Calculated properties

PBE0-D3(BJ)/SMD//B3LYP-D4 gives H₃O⁺-mediated hydrolysis of the Si–O bond of the SiO_xN_y model cluster SiF₃-OSi(NH₂)₃ in water (3 extra explicit H2O, [etchant] = 1 M, associative pathway) (remark: this method missed its lab check; in ωB97M-V/SMD it lies below a neighboring minimum, so is no barrier from that side) a Gibbs energy of the second transition state relative to the separated reactants (H transfer, 25 °C) of -17.6 kJ/mol.
LC-ωPBE-D3(BJ)/SMD//B3LYP-D4 gives NH₄⁺-assisted In–O cleavage by aqueous HF₂⁻ in the In(OH)₂(H₂O)-OIn(OH)₂(H₂O) model of In₂O₃ (3 more waters included explicitly, 1 mol dm⁻³ etchant with its components already associated, metal first takes up the new ligand) (remark: this method missed its lab check; no saddle was found, so a constrained structure stands in for it; in ωB97M-V/SMD it lies below a neighboring minimum, so is no barrier from that side; includes the metal's uptake of water; the metal may hold too few waters; forms with a further bridge, which can be much lower, were left out) a Gibbs energy of the second transition state relative to the separated reactants (In-O breaks, 25 °C) of -35.2 kJ/mol.
r2SCAN-D4/SMD//B3LYP-D4 predicts that the aqueous cleavage of the Si-O bond of Si(OH)2-O in the ring Si(OH)2O(SiH2O)2 (a cluster model of strained SiO2) by water (helped by H3PO4) (3 further explicit waters, etchant at 1 mol/L, associative path) (remark: this method missed its lab check; in ωB97M-V/SMD it lies below a neighboring minimum, so is no barrier from that side) has a Gibbs energy of the second transition state relative to the separated reactants (H transfer, 25 °C) of 49.6 kJ/mol.
ωB97M-V/SMD//B3LYP-D4 gives ethylenediamine-assisted hydrolysis of the Si–N bond in the silicon nitride cluster model SiF₃-N(SiH₃)₂ in aqueous solution (3 extra explicit H2O, [etchant] = 1 M, associative pathway) (remark: this method missed its lab check; in ωB97M-V/SMD it lies below a neighboring minimum, so is no barrier from that side) a Gibbs energy of the second transition state relative to the separated reactants (2 H transfers, 25 °C) of 1.3 kJ/mol.
PBE0-D3(BJ)/SMD//B3LYP-D4 predicts that the aqueous cleavage of the Ge-O bond of Ge(OH)3-OSiH3 (a cluster model of SiGe's oxide) by HF with H3O⁺ (3 further explicit waters, etchant at 1 mol/L, its parts already together, associative path) (remark: this method missed its lab check; in ωB97M-V/SMD it lies below a neighboring minimum, so is no barrier from that side) has a Gibbs energy of the second transition state relative to the separated reactants (H transfer, 25 °C) of 23.6 kJ/mol.
ωB97M-V/SMD//B3LYP-D4 predicts that the aqueous cleavage of the Ga-As bond of Ga(OH)2(H2O)-AsH2 (a cluster model of GaAs) by water (2 further explicit waters, in pure water, hydrolysis) (remark: this method missed its lab check; in ωB97M-V/SMD it lies below a neighboring minimum, so is no barrier from that side; includes the metal's uptake of water; the metal may hold too few waters) has a Gibbs energy of the second transition state relative to the separated reactants (Ga-As breaks, 25 °C) of 25.7 kJ/mol.
r2SCAN-D4/SMD//B3LYP-D4 predicts that the aqueous cleavage of the Si-O bond of Si(OH)F2-OH by acid hydrolysis with H3O⁺ (3 further explicit waters, etchant at 1 mol/L, associative path) (remark: this method missed its lab check; in ωB97M-V/SMD it lies below a neighboring minimum, so is no barrier from that side; probably too high, as the hydronium must stay beside the bond) has a Gibbs energy of the second transition state relative to the separated reactants (H transfer, 25 °C) of 45.9 kJ/mol and a Gibbs energy of the third transition state relative to the separated reactants (H transfer, 25 °C) of 46.4 kJ/mol.
r2SCAN-D4/SMD//B3LYP-D4 predicts that H₃O⁺-mediated Si–O bond hydrolysis in Si(OSiH₃)(CH₃)₂–OSiH₃ (low-k SiCOH cluster model) in aqueous solution (3 extra explicit H2O, [etchant] = 1 M, associative pathway) (remark: this method missed its lab check; in ωB97M-V/SMD it lies below a neighboring minimum, so is no barrier from that side; probably too high, as the hydronium must stay beside the bond) has a Gibbs energy of the second transition state relative to the separated reactants (Si-O breaks, 25 °C) of 85.9 kJ/mol.
ωB97M-V/C-PCM//B3LYP-D4 gives the Si–N scission of a water-solvated silicon nitride cluster (Si(NHSiH₃)F₂-NHSiH₃) by HF in combination with the H₃O⁺ cation (with 3 extra water molecules treated explicitly, 1 mol L⁻¹ preassembled etchant, via an associative pathway) (remark: this method missed its lab check; in ωB97M-V/SMD it lies below a neighboring minimum, so is no barrier from that side) a Gibbs energy of the second transition state relative to the separated reactants (H transfer, 25 °C) of 40.2 kJ/mol and a Gibbs energy of the fourth transition state relative to the separated reactants (Si-O forms, 25 °C) of -24.2 kJ/mol.
ωB97M-V/SMD//B3LYP-D4 gives aqueous Si–N hydrolysis of the SiF₃-NHSiH₃ cluster model of SiN_x with water as the attacking species (+3 explicit H2O, pure H2O, associative) (remark: this method missed its lab check; in ωB97M-V/SMD it lies below a neighboring minimum, so is no barrier from that side) a Gibbs energy of the second transition state relative to the separated reactants (H transfer, 25 °C) of 6.7 kJ/mol.
PBE0-D3(BJ)/SMD//B3LYP-D4 predicts that the reaction of H₃O⁺(aq) with the GeO₂ model cluster GeCl₂(OH)-OGeH₃ that hydrolyzes the Ge–O bond (3 extra explicit H2O, [etchant] = 1 M, associative pathway) (remark: this method missed its lab check; in ωB97M-V/SMD it lies below a neighboring minimum, so is no barrier from that side) has a Gibbs energy of the second transition state relative to the separated reactants (H transfer, 25 °C) of 46.4 kJ/mol and a Gibbs energy of the third transition state relative to the separated reactants (H transfer, 25 °C) of 46.2 kJ/mol.
r2SCAN-D4/SMD//B3LYP-D4 predicts that breaking of the Si–O bond in the SiO₂ model compound Si(OSiH₃)₃-OH by HF combined with H₃PO₄ under aqueous conditions (with 3 extra water molecules treated explicitly, 1 mol L⁻¹ preassembled etchant, via an associative pathway) (remark: this method missed its lab check; in ωB97M-V/SMD it lies below a neighboring minimum, so is no barrier from that side) has a Gibbs energy of the second transition state relative to the separated reactants (H transfer, 25 °C) of 29.3 kJ/mol and a Gibbs energy of the third transition state relative to the separated reactants (2 H transfers, 25 °C) of 27.6 kJ/mol.
PBE0-D3(BJ)/SMD//B3LYP-D4 gives the breaking of the Si-C bond in a cluster model of SiC or SiCO, Si(CH₂SiH₃)(OH)₂-CH₂SiH₃, through acid hydrolysis with H₃O⁺ in water (microsolvated by 3 additional H2O, c(etchant) = 1 mol/L, direct path without an adduct) (remark: this method missed its lab check; no saddle was found, so a constrained structure stands in for it; probably too high, as the hydronium must stay beside the bond) a Gibbs energy of the second transition state relative to the separated reactants (Si-O forms and Si-C breaks, 25 °C) of 152.9 kJ/mol.
ωB97M-V/SMD//B3LYP-D4 predicts that the breaking of the Si-Ge bond in a cluster model of SiGe, SiH₃-GeH₃, on reaction with HF₂⁻ in the aqueous phase (3 extra explicit H2O, [etchant] = 1 M, associative pathway) (remark: this method missed its lab check; no saddle was found, so a constrained structure stands in for it) has a Gibbs energy of the second transition state relative to the separated reactants (Si-Ge breaks, 25 °C) of 67.3 kJ/mol.
ωB97M-V/C-PCM//B3LYP-D4 gives neutral Si–Ge bond hydrolysis in SiH₃–GeH₃ (SiGe cluster model) in water (model with 3 extra explicit waters, reacting directly in pure water without forming an adduct) (remark: this method missed its lab check; in ωB97M-V/SMD it lies below a neighboring minimum, so is no barrier from that side) a Gibbs energy of the second transition state relative to the separated reactants (2 H transfers, 25 °C) of 96.3 kJ/mol.
ωB97M-V/SMD//B3LYP-D4 gives the aqueous cleavage of the Si-O bond of Si(OH)3-OSn(OH)3 (a cluster model of a silicate of Sn) by HF2⁻ (3 further explicit waters, etchant at 1 mol/L, associative path) (remark: this method missed its lab check; in ωB97M-V/SMD it lies below a neighboring minimum, so is no barrier from that side; includes the metal's uptake of water; the metal may hold too few waters; forms with a further bridge, which can be much lower, were left out) a Gibbs energy of the second transition state relative to the separated reactants (H transfer, 25 °C) of -22.4 kJ/mol.